Calculated properties

When Ag4BaMg2Zn in R-3m is calculated with r²SCAN, the Fermi-level density of states is 0.42 per eV per atom. We ran r2SCAN+rVV10 on AgBr5Na4 in Immm and found that its shear modulus G is 13.8 GPa, its elastic modulus is 35.5 GPa, its ν is 0.29, its crystallographic density Dx is 3.96 g/cc, its B is 28.1 GPa and its universal anisotropy index (5G_V/GR + KV/KR − 6) is 0.60.